First-principles data

α-cristobalite SiO2(101) with 4.9 single silanols per nm², gain peak (mostly the scissor of CH2 bonded to C and O) in the infrared difference spectrum (after less before, reacting groups only, field normal to the surface, 20 cm-1 line width) of the step O-H* + Hf(OEt)4 → O-Hf(OEt)3* + EtOH, 1.6 nm² cell / r2SCAN+rVV10 (remark: such values missed their lab check in r2SCAN+rVV10; the product may have lower forms) / harmonic wavenumber: 1503 cm-1